r²SCAN with independent particles and HSE06's gap, at long wavelengths gives Nb2HfY4O12 in C2/m, No. 12 (gap: HSE06, wavelength: 589, thickness: 500) a long-wavelength refractive index (IPA) of 2.12 and an independent-particle birefringence Δn in the long-wavelength limit of 0.217. r²SCAN gives Zr3Si4Se in Pmmn, No. 59 a magnetization M of 0.0 μB/atom. When Hf3N4 (phase not stated) is measured, the bulk modulus is 227 GPa. r²SCAN+rVV10 gives Hf3N4 (hafnium(IV) nitride) in R-3m, No. 166 a bulk modulus B0 of 229 GPa. r²SCAN gives CdLi2SiTe2S2 in C2, No. 5 a magnetization M of 0.0 μB/atom.